{"formula": "a-Si95H5 (ρ = 2.312 g/cm³)", "xc": "r²SCAN+rVV10", "remark": "a learned potential made the glass", "pressure [GPa]": 1.5}
{"formula": "a-Si36N35C29 (ρ = 2.756 g/cm³)", "xc": "r²SCAN+rVV10", "remark": "a learned potential made the glass", "pressure [GPa]": -3.2}
{"formula": "a-B46H27N27 (ρ = 2.363 g/cm³)", "xc": "r²SCAN+rVV10", "remark": "a learned potential made the glass; the glass is under strong stress", "pressure [GPa]": 10.4}
{"formula": "a-Si57H30N13 (ρ = 2.088 g/cm³)", "xc": "r²SCAN+rVV10", "remark": "a learned potential made the glass", "pressure [GPa]": 1.1}
{"formula": "amorphous B37N32H31 at 2.405 g/cm³", "xc": "r²SCAN+rVV10", "remark": "a learned potential made the glass; the glass is under strong stress", "pressure [GPa]": 12.5}
{"formula": "a-Si45H39C16 (ρ = 2.186 g/cm³)", "xc": "r²SCAN+rVV10", "remark": "a learned potential made the glass; the alloy has partly unmixed", "pressure [GPa]": 6.3}
{"formula": "a-B45C10N45 (at.%, ρ = 1.925 g/cm³)", "xc": "r²SCAN+rVV10", "remark": "a learned potential made the glass", "pressure [GPa]": -1.5}
{"formula": "a-Si77N23 (ρ = 2.402 g/cm³)", "xc": "r²SCAN+rVV10", "remark": "a learned potential made the glass", "pressure [GPa]": -2.1}
{"formula": "a-Si67H33 (ρ = 2.074 g/cm³)", "xc": "r²SCAN+rVV10", "remark": "a learned potential made the glass", "pressure [GPa]": 3.8}
{"formula": "a-Si79H21 (ρ = 2.302 g/cm³)", "xc": "r²SCAN+rVV10", "remark": "a learned potential made the glass", "pressure [GPa]": 4.9}
{"formula": "a-Si79N11C10 (ρ = 2.364 g/cm³)", "xc": "r²SCAN+rVV10", "remark": "a learned potential made the glass", "pressure [GPa]": -3.7}
{"formula": "a-Si55N28C12H5 (ρ = 2.424 g/cm³)", "xc": "r²SCAN+rVV10", "remark": "a learned potential made the glass", "pressure [GPa]": -4.2}
{"formula": "a-B46N46H8 (ρ = 2.595 g/cm³)", "xc": "r²SCAN+rVV10", "remark": "a learned potential made the glass", "pressure [GPa]": 2.3}
{"formula": "a-Si51C28N15H6 (ρ = 2.191 g/cm³)", "xc": "r²SCAN+rVV10", "remark": "a learned potential made the glass", "pressure [GPa]": -7.0}
{"formula": "a-B46H38N16 (ρ = 1.966 g/cm³)", "xc": "r²SCAN+rVV10", "remark": "a learned potential made the glass", "pressure [GPa]": 8.6}
{"formula": "amorphous Si85O9H6 at 2.171 g/cm³", "xc": "r²SCAN+rVV10", "remark": "a learned potential made the glass", "pressure [GPa]": -1.3}